DFT results

AgNi3 in Pm-3m
functional: DFT (PBEsol)
ρ: 9.888 g/cm^3
mean NN distance: 2.564 angstrom
unit-cell edge length a: 3.626 angstrom
mean Ni–neighbor distance (12 nearest neighbors): 2.564 angstrom
mean Ag–neighbor distance (12 nearest neighbors): 2.564 angstrom

NaAuTe in P63/mmc, (11-20) surface, 9.4 Å film
functional: DFT-LDA
remark: doubtful: it includes the strain energy of another functional's geometry
γ_surf: 0.29 J m⁻²

L10 iron platinum(110) surface in P4/mmm, 9.5 Å film
functional: LDA (VWN)
remark: doubtful
spin polarisation near the Fermi level: -45.74 %

TaTiSi2(100) surface in Immm, 8.9 Å film
functional: DFT (PBE)
theoretical band gap: 0.00 eV

YIn3N4 in Pm-3m, C substituting for N (next to 6 In), 25% C
functional: DFT (PBE)
DOS within ~0.4 eV of EF: 0.380 states/eV per atom

InSc2(11-20) surface in P63/mmc, 7.6 Å film
functional: PBE+D2
remark: doubtful: it includes the strain energy of another functional's geometry
γ_surf: 1.48 J m⁻²

Au2PtIr in P-6m2
functional: DFT-LDA
average volume per atom: 15.5 Å^3/atom

Sc4YN5 in C2/m
functional: HSE06 hybrid DFT
theoretical smallest valence-to-conduction band gap at the same k-point: 1.880 eV

CaSr2F6 in P-3m1
functional: PET-MAD-S 1.6+D3(BJ) (machine-learned potential)
bulk modulus: 78 GPa

GaIn3N4 in P3m1
functional: HSE03
theoretical widest gap in the density of states around EF: 0.657 eV
theoretical ε(lowest unoccupied) − ε(highest occupied): 0.657 eV

Al3In2P5 in Imm2
functional: r2SCAN meta-GGA
average volume per atom: 22.5 Å^3/atom

NbV in Cmmm
functional: LDA (VWN)
DOS within ~0.2 eV of EF: 1.592 states/eV per atom
average Fermi velocity: 4.033 10⁵ m/s

NbTa2Si6 in C222
functional: SevenNet-l3i5 (machine-learned potential)
remark: without LO-TO splitting
highest phonon wavenumber at q = 0 (without LO–TO splitting): 383 cm^-1

GeBiSbTe4 in R3m
functional: MACE-MPA-0 (machine-learned potential)
remark: doubtful: it includes the strain energy of another functional's geometry
enthalpy of formation: -0.19 eV/atom

GaInAs2(11-20) surface in P3m1, 10.5 Å film
functional: DFT (PBE)
mean NN distance: 2.522 angstrom
film thickness measured between the outermost atomic centers: 9.100 angstrom
min. internuclear distance: 2.442 angstrom

SnSSe in P3m1, freestanding sheet, 1 layer
functional: HSE03
remark: doubtful
electron affinity: 5.24 eV